Li2ZnSnS4 (space group I-42m) | the study of doping limits (r²SCAN, against HSE06's band edges) | depth of the n-type pinning level below the bottom of the conduction band 0.65 eV | EF − EV at the p-type doping limit 0.97 eV | larger of the n-type and p-type doping limits 0.97 eV
Gd7ScNb8O32 (space group C2) | r2SCAN | elastic shear modulus 59 GPa | elastic modulus (E) 155 GPa
Y2CuSb4 (space group C2/m) | r²SCAN+rVV10 | magnetic moment per atom 0.00 μB/atom
Sr15CdIn16O40 (space group P1) | r²SCANh | magnetic moment per atom 0.00 μB/atom
Ti5Ge4 (space group Pnma), compare: mixture | PBEsol | volume calculated with the PBEsol functional 15.61 Å3/atom | energy of formation ΔEf (GGA-PBEsol) -0.766 eV/atom
Tb4AgGa12 (space group Im-3m) | r2SCAN (remark: 4f moments left out) | magnetic moment per atom 0.00 μB/atom
Ni5Ir6 (space group P-1) | r2SCAN | density 17.23 g/cc | energy above the lowest-energy combination of other phases 26 meV per atom | energy of cohesion 5.99 eV/atom | density of states at the Fermi level 1.04 per eV per atom
germanium monoxide (space group P212121), Se interstitial defect | the study of a defect (r²SCAN, against HSE06's band edges) | E_form (mid-gap Fermi level, growth conditions favoring the defect) 2.71 eV | midgap interstitial formation energy E_form relative to the elemental phase 2.23 eV
orthorhombic beryllium silicon nitride, (320) slab | r2SCAN (remark: may be polar) | E_surf 2.80 J/m2
CaHf2P3 (space group P-3m1), (10-12) slab | r2SCAN | r2SCAN-calculated hydrogen adsorption energy ΔE_H 0.21 eV
LiY4Zn3 (space group I4/mmm), (100) surface | r2SCAN | E_surf 1.10 J/m2
ZrNi4In (space group F-43m) | r2SCAN | volume per atom 13.4 Å3/atom
RhPd2 (space group I4/mmm) | PBEsol | magnetic moment per atom 0.31 μB/atom
Pd6SnSb (space group P4/mmm), F interstitial defect | r2SCAN | binding energy of a single interstitial F atom 0.34 eV | partial atomic volume of a single added F atom 21.7 Å3 | change in total magnetization of the cell upon insertion of one F atom 0.00 Bohr magnetons
CsAuSnS3 (space group C2/m) | r²SCAN+rVV10 | density 4.99 g/cc | energy above the lowest-energy combination of other phases 23 meV per atom | energy of cohesion 3.59 eV/atom
BiTa7O19 (space group P-6c2) | derived from HSE06, and from the study of self-trapping (r²SCAN, with the carrier's self-interaction removed), with any spin-orbit correction | calculated Eg (incl. any SOC shift) − STH level depth 2.25 eV